With DFT-r2SCAN, we obtain for an ordinary Si–O bond near the interface between the SiO₂ film and Si₀.₇₅Ge₀.₂₅(001) strained to match Si (0.8 Å into the amorphous SiO2 from interface 1, total charge 0, reaction: Si-O + HF → Si-F + H-O) (remark: one path at one site in one model; not checked against measurements) an energy of the initial state with respect to the neutral site plus free HF of -0.21 eV, an energy of the transition state with respect to the neutral site plus free HF of 1.51 eV and an energy of the final state with respect to the neutral site plus free HF of 1.12 eV.
With RPBE, we obtain for host Si-O bond close to the interface of an amorphous Al₂O₃ film on amorphous SiO₂ (0.4 Å into the amorphous Al2O3 from interface 1, total charge 0, reaction: Si-O + HF → Si-F + H-O) (remark: one path at one site in one model; an end point may not be fully relaxed; not checked against measurements) an energy of the initial state with respect to the neutral site plus free HF of 0.09 eV, an energy of the transition state with respect to the neutral site plus free HF of 1.85 eV and an energy of the final state with respect to the neutral site plus free HF of 1.20 eV.
Calculations on an unbroken Si-O bond near the HfO₂-on-Si(001) interface (0.4 Å into the Si from interface 1, the upper (001) face of Si against HfO2, total charge 0, reaction: among the atoms of Si-O + HF, a step that breaks Si-O, Hf-O, O-Hf, O-H, Hf-F, Hf-O, O-Hf, Hf-O and Hf-F and forms Si-F, O-H, O-Hf, O-Hf, Hf-O, Hf-O and O-Hf) with HISS (remark: one path at one site in one model; may include a change elsewhere in the stack; not checked against measurements) yield an energy of the initial state with respect to the neutral site plus free HF of -0.87 eV and an energy of the final state with respect to the neutral site plus free HF of 1.63 eV.